First-principles data

Within HSE06@PBE, Li3BiO4 (P2/c, no. 13) is found to have a computed energy gap between occupied and unoccupied states of 3.129 eV. Within r2SCAN+SOC, neutral V_Rh in Ba8Rh3Ag (R-3m, no. 166) (supercell of 24 atoms) is found to have a DOS within ~0.4 eV of EF of 0.673 states/eV per atom. the TaNbGe(001) surface (Pnma, no. 62) (4.2-Å-thick slab) was studied in r2SCAN+SOC, where its DOS within ~0.2 eV of EF equals 0.517 states/eV per atom. Within r2SCAN, Sc3In2Se6 (C2/m, no. 12) is found to have a computed Eg of 0.00 eV. Within PET-OMAD-S+D3(BJ) (machine-learned potential), a 2D sheet of HfSn2S6 (P-31m, no. 162) (number of layers: 2) is found to have an energy of cleavage of 0.53 J/m2. Within PBEsol, Ge substituting for C in Si2C (I41/amd) (1 in 10) is found to have a DOS within ~0.4 eV of EF of 0.176 states/eV per atom. Mg_Mn in VMnFeGa (F-43m, no. 216) (1 out of 8) was studied in PBEsol, where its lattice parameter a equals 5.716 Å, its mean dopant–neighbour distance over the 8 closest atoms equals 2.552 Å and its lattice volume change on a per-atom basis equals 1.636 %. A 2D sheet of orthorhombic SnSe (Pnma, no. 62) (number of layers: 2) was studied in MS2, where its conduction-band effective mass equals 0.18 m₀. Within PET-OMat-S (machine-learned potential), the (10-10) surface of Ca3NiAl3Si2 (P-62m) (11.8 Å film) is found to have a surface formation energy of 0.99 J/m2. A sheet of HfV2SnS8 (Pm) (2 layers) was studied in r2SCAN, where its computed Eg equals 0.00 eV. the L12 TiPd3(311) surface (4.7-Å-thick slab) was studied in LDA, where its workfunction equals 4.63 eV. VCr2Rh5 (I4/mmm, no. 139) was studied in PBEsol+DMFT, where its maximum PM-phase persistent d-shell moment equals 1.480 μ_B, its largest instantaneous d-shell moment m_inst equals 2.542 μ_B and its QP mass enhancement equals 2.173. Li_Ni in NiB (Cmcm, no. 63) (1 out of 12) was studied in r2SCAN, where its substitutional energy equals 0.68 eV. IrNiAg5 (Cm, no. 8) was studied in r2SCAN+rVV10 (remark: doubtful: it includes the strain energy of another functional's geometry), where its formation energy equals 0.30 eV per atom. Within PBEsol, a (111) film of SrTl3 (about 8 Å thick) is found to have a workfunction of 3.29 eV. Ti2V2C3N (R-3m, no. 166) was studied in HLE17, where its DOS within ~0.2 eV of EF equals 0.537 states/eV per atom.